Simulation summary

With r2SCAN, we obtain for La2MnIr4Ge3 in P-4m2 a C11 of 203 GPa, a C12 of 138 GPa, a C13 of 121 GPa, a C33 of 215 GPa, a C44 of 58.6 GPa and a C66 of 53.6 GPa.

Calculations on PbTi(PO4)2 in C2/c with r2SCAN yield a C44 of 63.7 GPa, a C55 of 34.1 GPa, a C66 of 44.0 GPa, a C15 of 6.6 GPa, a C25 of 3.7 GPa and a C35 of -2.1 GPa.

With r2SCAN+rVV10, we obtain for La3PtSe2 in Immm a C44 of 23.8 GPa, a C55 of 23.7 GPa and a C66 of 24.4 GPa.

Calculations on Sc3RuPt2Ge3 in Amm2 with r2SCAN yield a C44 of 87.9 GPa, a C55 of 78.4 GPa and a C66 of 78.6 GPa.

Calculations on In2O(PO4) in P-1 with r2SCAN yield a C24 of 13.5 GPa, a C25 of -0.2 GPa, a C26 of -5.2 GPa, a C34 of 17.7 GPa, a C35 of 0.0 GPa and a C36 of 11.5 GPa.

Calculations on PaSb2 in P4/nmm with r2SCAN+rVV10 yield a C11 of 139 GPa, a C12 of 74.6 GPa, a C13 of 48.6 GPa, a C33 of 133 GPa, a C44 of 40.9 GPa and a C66 of 79.3 GPa.

Calculations on CuAlSeS in Cc with r2SCAN yield a C46 of 0.3 GPa.

Calculations on Ba2AgZn3 in Cm with r2SCAN yield a C11 of 47.0 GPa, a C12 of 26.6 GPa, a C13 of 21.8 GPa, a C22 of 49.1 GPa, a C23 of 27.4 GPa and a C33 of 46.9 GPa.

Calculations on Er2CuB4O10 in P21/c with r2SCAN yield a C46 of -1.3 GPa.

Calculations on C4H8Br2O2Zn in P21/c with r2SCAN+rVV10 yield a C11 of 20.8 GPa, a C12 of 6.8 GPa, a C13 of 11.3 GPa, a C22 of 20.2 GPa, a C23 of 14.3 GPa and a C33 of 20.6 GPa.

With r2SCAN, we obtain for DyMnB4 in Pbam a C44 of 188 GPa, a C55 of 188 GPa and a C66 of 230 GPa.

Calculations on PdSO4 in C2/c with r2SCAN yield a C46 of 2.3 GPa.